Simulation summary

crystal, space group, case, functional, remark, result
HfSr2Te4, "Pbam, orthorhombic", "(010) slab, 13.1 Å film", N12-SX, -, ionization potential (IP) 4.67 eV
ZnMg5O6, "P-3m1, trigonal", "neutral vacancy on the magnesium sublattice (V_Mg) (site 2 of 3), 48-atom cell, from the pure elements", r²SCAN, -, E_form 9.06 eV
SrLaAuGe, F-43m, "neutral N interstitial, 32-atom cell", HSE, -, mean density of states in a window of roughly ±0.4 eV centred on E_F 0.200 states/eV per atom
Ba3Al2GeSi, Imm2, "(010) surface, 12.5 Å film", GGA-PBEsol, -, γ_surf 0.80 J m-2
Hf4S7Se, -, "neutral S vacancy (site 4 of 7) in a sheet, 36-atom cell, from the pure elements", HSE, doubtful: it includes the strain energy of another functional's geometry, E_form 4.22 eV
Al2Ag2Ba, "P4/nmm, tetragonal", "(100) slab, 4.6 Å film", HSEsol, -, vacuum work function 3.03 eV
TaSn2TiSe5S3, "Pm, monoclinic", -, rev-vdW-DF2, -, mean density of states in a window of roughly ±0.4 eV centred on E_F 0.282 states/eV per atom; ΔE_mix vs. P2/m TiSn2TaS8 and P2/m TiSn2TaSe8 -5.928 meV/atom
Nb2Ta2CN3, "P-3m1, trigonal", "(11-20) slab, 7.7 Å film", r²SCAN+SOC, doubtful: it includes the strain energy of another functional's geometry, γ_surf 2.53 J m-2